We ran r2SCAN+rVV10 on ZnIr<sub>2</sub> (P-3m1) and found that its bulk modulus B is 280 GPa.
We ran r²SCAN on a neutral oxygen vacancy (V<sub>O</sub>) in SnPbCa<sub>2</sub>Si<sub>2</sub>O<sub>10</sub> (P-1) and found that its vacancy-induced change in total magnetic moment is 0.00 μ_B.
When Ti6TaPd9 (P4/mmm) is calculated with r²SCAN, the magnetic moment per atom is 0.00 μ_B/atom.
We ran r²SCAN on a dilute O solute in Y2HfN3 (P-3m1) and found that its heat of solution of oxygen on the nitrogen sublattice is -6.35 eV, its heat of solution of oxygen on the nitrogen sublattice at the solubility limit is 0.24 eV and its O_N defect relaxation volume ΔV<sub>rel</sub> is -1.7 Å^3.
We ran r2SCANh on Bi3AlO6 (P1) and found that its calculated band-gap energy is 3.94 eV.
When Hf<sub>9</sub>N<sub>8</sub>Te<sub>8</sub> (Pm) is calculated with r²SCAN, the modulus of rigidity (G) is 31 GPa and the Young's modulus E is 81 GPa.
We ran r²SCAN on the (001) Zn<sub>8</sub>Cu<sub>16</sub>PbSi<sub>7</sub>Te<sub>32</sub> surface (P-42m) and found that its surface energy per unit area is 0.43 J m⁻².
We ran r²SCAN on Hf<sub>3</sub>Sr<sub>4</sub>Ba<sub>2</sub>O<sub>10</sub>S<sub>2</sub> (I4/mmm) and found that its formation energy per atom is -3.35 eV/atom.
We ran r²SCAN on Pt<sub>9</sub>Ni<sub>3</sub>Co<sub>2</sub> (P2/m) and found that its bulk modulus B is 231 GPa.
We ran r²SCAN on NbMo7 (P4/mmm) and found that its magnetic moment per atom is 0.00 μ_B/atom.
We ran r²SCAN on Ni<sub>4</sub>ScSi (Cmmm) and found that its volume per atom is 12.5 Å³ per atom.
We ran r2SCAN+rVV10 on Cs<sub>3</sub>B<sub>2</sub>C<sub>6</sub> (R-3m) and found that its formation energy per atom is -0.09 eV/atom.
When WNa<sub>6</sub>N<sub>4</sub> (P6<sub>3</sub>mc) is calculated with r²SCAN, the modulus of rigidity (G) is 31 GPa and the Young's modulus E is 78 GPa.
When La<sub>4</sub>Cs<sub>2</sub>Te<sub>5</sub> (P-3m1) is calculated with r2SCAN+rVV10, the weighted surface energy of the Wulff shape is 0.27 J m⁻², the Wulff area fraction of the main facet family is 57 %, the ECS flatness is 2.91, the elongation of the Wulff polyhedron is 1 and the formation energy of a 5 nm nanoparticle is -1.515 eV/atom.
We ran derived from HSE06, and from the study of self-trapping (r2SCAN+rVV10, with the carrier's self-interaction removed), with any spin-orbit correction on GaP<sub>4</sub>N<sub>7</sub> (C2/c) and found that its calculated bandgap with any SOC correction, minus the depth of the hole polaron level is 2.24 eV.
When the (112) surface of MnTi3O8 (P-4m2) (on: cation) is calculated with r²SCAN, the E<sub>ad</sub> of H<sub>2</sub>O on a metal(loid) cation is -1.31 eV, the E<sub>ad</sub> of NH<sub>3</sub> on a metal(loid) cation is -1.64 eV and the adsorption energy difference (H<sub>2</sub>O minus NH<sub>3</sub>) at a metal or metalloid cation site is 0.33 eV.